We ran HSE06 ΔSCF on r2SCAN+rVV10 geometries on a C atom (bonded to O and Co; C-O 1.14 Å, C-Co 1.73 Å) of intact adsorbed CoCp(CO)2 on fluorinated m-HfO₂(1̄11) slab with 18.3 F atoms per nm² of surface (areal coverage of 0.76 per square nanometer) (remark: its lab check passed, but had no case like this; the surface is metastable, as it has a lower form; a bond of the surface opens) and found that its EB(C 1s) (adsorbate-free surface E_vac = 0, calibrated to one experimental line) is 293.62 eV.

When a C atom (bonded to 2 H, C and Al; C-C 1.54 Å, C-Al 1.97 Å) of intact adsorbed AlEt2Cl on α-cristobalite SiO2(101) with 4.9 single silanols per nm² (coverage 0.61 per nm²) is calculated with HSE06 ΔSCF on r2SCAN+rVV10 geometries (remark: its lab check passed, but had no case like this), the EB(C 1s) (adsorbate-free surface E_vac = 0, calibrated to one experimental line) is 289.01 eV.